cubic V₂MoCr intermetallic (Fm3̄m), Hf atom occupying a Mo lattice site (Hf(Mo)), 1/8 substitution by r²SCAN → substitution energy E_sub 1.3 eV